DFT results

When orthorhombic Ir₃Zn [#44] is calculated with r2SCAN, the K0 is 300 GPa.